DFT results

- (310)-oriented tetragonal Co2 Zn1 Zr2 surface [P4/mbm, tetragonal]: r2SCAN surface energy 1.77 J/m^2
- (103)-oriented tetragonal Cu2 Ge2 Nd1 surface [I4/mmm, tetragonal]: r2SCAN surface energy 1.05 J/m^2